Calculated properties

Task: estimate the DFT (r2SCAN) result for Ni-site P at the (111) twin boundary in NiSi (MnP structure type) (substituting for Ni 2.5 Å from the boundary plane, one solute atom per 1.14 nm²) (remark: not checked against measurements).
Answer: segregation energy from a substitutional site in bulk NiSi (negative if bound) -0.55 eV